crystal & symmetry & theory & K$_{0}$ [GPa] \\
\hline
BaPdO3 & P63mc & PBEsol & 70 \\